First-principles data

Crystal & Symmetry & Case & Theory & Remark & Result \\
\hline
cubic C (carbon) & Fd3̄m & 90° Lomer dislocation, Burgers vector 1/2⟨110⟩, line along ⟨110⟩, glide plane (001), core structure: 5/7 ring, dipole array with cores 12 Å apart & dielectric-dependent r²SCAN hybrid on r²SCAN geometries & the same calculation in HSE06 missed its lab check; the crystal between the cell's cores is strongly sheared & highest occupied level relative to the bulk VBM (bulk band gap 5.59 eV) 0.03 eV; E_LUMO − E_VBM(bulk) (bulk Eg = 5.59 eV) 4.74 eV \\
Si4O5N2 on Si(001) & - & Si dangling bond (backed by three Si, a model of the Pb1 centre) with added H near the interface, 1.1 Å into the Si from interface 2 & HISS & one site in one model; shallow levels aren't counted; a lower structure may be missing & stable charge state throughout the Si band gap 0.00 e \\
clean (100)-oriented TiN surface & - & chlorotrimethylsilane adsorbed, supercell area of 1.16 nm² & r²SCAN+rVV10 & its electronic state is in doubt & change in the cell's dipole moment on adsorption (positive if its positive end points outward) 0.38 e Å; adsorption-induced change in work function, ΔW -0.61 eV; zero-point energy (ZPE) contribution to the adsorption energy 0.01 eV; adsorption entropy ΔS_ads at 250 °C and 1 bar, harmonic approximation -154 J/(mol K) \\
gas-phase reaction Hf(OMe)4 + HF → HfF(OMe)3 + MeOH & - & - & ωB97M(2)//PBE0-D3(BJ) & not checked against measurements & enthalpy change of the reaction at 298 K -45.5 kJ mol⁻¹ \\
reaction Ru(PhEt)* + O* → Ru* + cyclo[C(CH2CH3)CH(O)CHCHCHCH]* on Ru(10-15) & - & PhEt: ethylbenzene & harmonic transition-state theory on rev-vdW-DF2 & this method missed its lab check on barriers; the barrier may be too low, as DFT didn't follow the whole path; a much lower path may exist; only an estimate, as no saddle converged & log10 of the forward rate constant in site⁻¹ s⁻¹ at 200 °C and unit coverages -19.4; log10 of the forward rate constant in site⁻¹ s⁻¹ at 300 °C and unit coverages -13.5; log10 of the forward rate constant in site⁻¹ s⁻¹ at 400 °C and unit coverages -9.4; log₁₀(k_−1/s⁻¹), reverse step, per site with θ = 1 for each reacting adsorbate, T = 300 °C 2.4 \\
hydroxylated (1̄11) surface of monoclinic HfO₂ with 2.3 terminal and 2.3 bridging OH groups per nm² & - & Si atom (bonded to N and 3 C) of intact adsorbed trimethyl(pyrrolidino)silane, coverage = 0.76/nm2 & r²SCAN on r²SCAN+rVV10 geometries & - & Q_Bader of Si (ground state) 2.84 e; Si Bader charge (core-hole state, incl. hole charge) 2.00 e; change in adsorbate Bader electron population from the ground state to the core-hole state (overestimates electron transfer) 0.11 \\
a-SiO₂ slab with 4.1 surface OH per nm² & - & reaction CH3O3S* + H2 → MeSO3H + H* at a full inhibitor layer of methanesulfonic acid (bound by MeSO3H + OH* → CH3SO3* + H2O; 3.4 per nm²), cell footprint 1.45 nm², gas pressure set to 10 Pa & transition-state theory on HSE06-D3(BJ)//r²SCAN+rVV10 & r2SCAN+rVV10 missed its lab check on layers' densities and losses; one patch of a glass that a learned potential made; the slab has a lower form & kB T² d ln k/dT for the reaction from the adsorbed state at 250 °C 1.76 eV; lg(k/s⁻¹) for the reaction starting from the adsorbed state, 250 °C -7.1; base-10 logarithm of the reverse rate coefficient in s⁻¹ at 250 °C 0.7; Arrhenius activation energy for desorption of the gaseous product at 250 °C 0.72 eV; log10(k_des/s⁻¹) of the gaseous product at 250 °C 9.9; base-10 logarithm of the reactive sticking coefficient, 250 °C -19.6 \\
reaction Zn(N(CH3)2)(C2H5)* → Zn(N(CH3)2)* + C2H5* on W(110) & - & - & harmonic transition-state theory on rev-vdW-DF2 & this method missed its lab check on barriers & log10 of the forward rate coefficient in s⁻¹ at 200 °C 8.5; log10 of the forward rate coefficient in s⁻¹ at 300 °C 9.0; log10 of the forward rate coefficient in s⁻¹ at 400 °C 9.3; log₁₀(k_−1/s⁻¹), reverse step, per site with θ = 1 for each reacting adsorbate, T = 300 °C 3.5; log10 of the probability of reaction per surface impingement from the gas at 300 °C 0.0 \\